elementary step H₂O* + F* → HF* + OH* on Mo(111) / rev-vdW-DF2 / TS O···H distance (bond cleavage): 2.15 Å / H–F distance in the transition state, forming bond: 0.96 Å / imaginary frequency of the transition state (magnitude, rigid slab): 347 cm⁻¹ / net Bader charge on the adsorbate in the activated complex: -0.70 e / ΔZPE‡ (forward): -0.04 eV
cyclic surface species [CH(SiH)CHCHCHCH] on the Si termination of TaSi₂(10-12) / rev-vdW-DF2 / net QTAIM charge on the adsorbate: -1.26 e / adsorption-induced work function change at a coverage of one adsorbate per 1.53 nm²: -0.48 eV / highest adsorbate normal-mode frequency (harmonic approximation): 3101 cm⁻¹
bare monoclinic HfO2(-111), ligand transfer O* + MoF6 → O-MoF5* + F*, which hands F to a top Hf atom (originally bonded to 6 O), 1.31 nm² cell / rev-vdW-DF2//r2SCAN+rVV10 (remark: not checked against measurements) / adsorption energy before reaction (negative if bound): -2.22 eV / ΔE_rxn (separated reactants → product): -2.50 eV / ΔE (separated reactants → product, best site): -3.21 eV
gas-phase reaction e + Ge(NH₂)₃ → NH₂⁺ + Ge(NH₂)₂ + 2e / PBE0-D3(BJ)//ωB97X-D3(BJ) (remark: not checked against measurements) / thermochemical threshold at 0 K: 12.59 eV
MoOCl₄* + SiI₃* -> MoOCl₃* + SiClI₃* on Si-terminated tetragonal MoSi₂ (112) / RPBE//rev-vdW-DF2 (remark: this method puts whole depositions too far uphill; the surface itself rearranges; an adsorbate has partly split) / reaction energy with each species adsorbed separately: -0.52 eV
the gas-phase dissociative electron attachment e⁻ + HfO(OH)2 → Hf(OH)2⁻ + O / CCSD(T)//ωB97X-D3(BJ) (remark: not checked against measurements) / thermochemical threshold at 0 K: 6.64 eV
gas-phase reaction Ti(NHMe)(OMe)3 → TiH(OMe)3 + HN=CH2 / transition-state theory on CCSD(T)//PBE0-D3(BJ) (remark: not checked against measurements; the saddle lies below the separated products) / lg(k∞/s⁻¹) at T = 200 °C: -8.9 / lg(k∞/s⁻¹) at T = 300 °C: -5.2 / lg(k∞/s⁻¹) at T = 400 °C: -2.5
gas-phase silylation Ir(acac)(CO)2 + SiH4 → Ir(SiH3)(CO)2 + Hacac, Hacac: acetylacetone (enol), acac: acetylacetonate / transition-state theory with Eckart tunneling on ωB97M-V//ωB97X-D3(BJ) (remark: not checked against measurements) / log10 of the high-pressure-limit rate constant (cm³ molecule⁻¹ s⁻¹) at 100 °C: -29.0 / log10 of the high-pressure-limit rate constant (cm³ molecule⁻¹ s⁻¹) at 200 °C: -25.4 / log10 of the high-pressure-limit rate constant (cm³ molecule⁻¹ s⁻¹) at 300 °C: -23.1 / log10 of the high-pressure-limit rate constant (cm³ molecule⁻¹ s⁻¹) at 400 °C: -21.4
gas-phase reaction Si(CH3)3(OCH3) + B(OH)(OSiH3)2 → Si(CH3)3(OB(OSiH3)2) + CH3OH, second reactant: a molecular model of boron's hydroxyl; surface modeled: silica / PBE0-D3(BJ)//ωB97X-D3(BJ) (remark: not checked against measurements) / enthalpy of activation at 298 K (singlet pathway, from separated reactants): 104.0 kJ mol⁻¹
cyclo[CH2CH2CH2CHCH] adsorbed on Ir(211) / rev-vdW-DF2 / closest C(ads)–Ir(surf) contact: 2.13 Å / closest H(ads)–Ir(surf) contact: 1.92 Å / internal C-H bond length of the adsorbate: 1.17 Å / r_max(C–C), adsorbate-internal bonds: 1.54 Å
hydroxylated monoclinic ZrO₂(-111) facet bearing 4.5 bridging OH groups per square nanometer, reaction [C4H9S]* + Hf(NMe2)4 → NMe2* + [C4H9S]Hf(NMe2)3 (Hf(NMe2)4 = tetrakis(dimethylamido)hafnium) at a full inhibitor layer of butanethiol (bound by BuSH + OH* → C4H9S* + H2O; 3.0 per nm²), 1.33 nm² periodic slab model / r2SCAN+rVV10 (remark: not checked against measurements; in the adsorbed product the ligand only bridges to the surface) / ΔE, separated reactants → adsorbed products: -0.73 eV
CsRh₂As₂ (I4/mmm), DFT-r2SCAN optimised crystal structure / DFT (PBEsol) / (ρ₀λ)_a, constant mean free path: 19.3 ×10⁻¹⁶ Ω m² / resistivity–mean free path product for transport along c, constant-λ approximation: 112 ×10⁻¹⁶ Ω m² / ρ0λ from the directionally averaged conductivity in the constant-mean-free-path approximation: 26.7 ×10⁻¹⁶ Ω m²
rhombohedral Bi₂Te₃ (R-3m), boron interstitial defect / hybrid DFT (HSE06) / distance between B and its nearest neighbor Te in the +3 charge state: 2.27 Å / distance between B and its nearest neighbor Te in the +1 charge state: 2.29 Å
V_O filled by one H in amorphous Ga-Zn-O, Ga:Zn = 1:1, charge state +1, H bonded to Ga (1.54 Å), closest O 2.76 Å away from H / DFT (r2SCAN) (remark: a learned potential made the glass; this method's wavenumbers just missed their lab check) / highest harmonic vibrational frequency of H: 1981 cm⁻¹ / QB(H): -0.36 e
cleavage of oxygen from surface-bound OSiO, with SiO and O both staying adsorbed, on C54-TiSi₂(111) terminated by silicon / harmonic transition-state theory on optB88-vdW//rev-vdW-DF2 (remark: the same calculation in rev-vdW-DF2 missed its lab check on barriers; the surface itself rearranges; a lower minimum than the products' lies just after the saddle) / log10 of the backward rate constant in site⁻¹ s⁻¹ at 300 °C and unit coverages: 10.2
the reaction Ni(iPr-amd)2(g) + 2 SiH3N(CH3)2(g) → NiSi2(s) + 2 CH3CH(CH3)NC(CH3)NC(CH3)CH3(g) + 2 CH3NCH2(g) + 5 H2(g), iPr-amd: N,N'-diisopropylacetamidinate / r2SCAN+rVV10//rev-vdW-DF2 (remark: this method missed its lab check, putting depositions too far uphill) / electronic energy change of the reaction, ΔE: 2.89 eV / free energy of reaction, ΔGr, at 200 °C and a partial pressure of 1 bar for each gas: -1.87 eV / free energy of reaction, ΔGr, at 300 °C and a partial pressure of 1 bar for each gas: -2.69 eV / free energy of reaction, ΔGr, at 400 °C and a partial pressure of 1 bar for each gas: -3.52 eV